Computed values

PBEsol on HSE06 geometries run on ferroelectric orthorhombic hafnium oxide, C-on-O substitution paired with a Si-on-Hf substitution, charge +1, spin 1/2, on the O site with 4 Hf at a mean 2.18 Å, about C1 symmetry, nucleus: Si with 3 O at 1.66 to 1.68 Å and 1 C at 1.85 Å, part of the defect, 1.85 Å from the atom with the most spin (remark: the electron may be partly the host's own) finished: net spin on the atom (in its Voronoi cell) = 0.024 electrons
r2SCAN+rVV10 run on amorphous SiO2 surface model (OH coverage = 4.1 nm⁻²), band of the antisymmetric C-H stretch of CH3 bonded to N (mixed with the symmetric C-H stretch of CH3 bonded to C; the lower in wavenumber of 2 such; one mode per cell) at the reacting site after the step O-H* + (O)2Hf(NEtMe)2* → (O)3Hf(NEtMe)* + HNEtMe (earlier: Hf(NEtMe)4 binds at O-H and loses NEtMe as HNEtMe, then the grafted group loses NEtMe as HNEtMe to another O-H), 1.5 nm² cell (remark: one small patch, and a learned potential made the glass; the product may have lower forms) finished: mean length of the stretching bonds = 1.097 Å, Cartesian force constant between the bond's two atoms (along the bond) = 28.4 eV/Å², share of the named motion in the band = 74 %